With GGA-PBE, we obtain for the Ge₆SiC (112̄0) surface (P3m1) (film thickness 7.7 Å) an average nearest-neighbor distance ⟨dNN⟩ of 2.256 Å, a vertical distance between the film's topmost and bottommost nuclei of 7.054 Å and a smallest interatomic separation of 1.894 Å.

Calculations on TaW₂ (P3̄m1) with EAM (force field) yield a volume of 16.5 Å3/atom.

Calculations on a 2D form of Sb₂S₃ (diantimony trisulfide) with HSE03 yield an IP of 6.43 eV.

Calculations on a Hf-on-Nb substitution (Hf(Nb)) (site 1 of 2) in Nb₂Ta₂AsP₃ (C2) (12.5% Hf-doped) with vdW-DF-cx yield an electronic density of states near the Fermi level (within about 0.4 eV) of 0.261 states/eV per atom.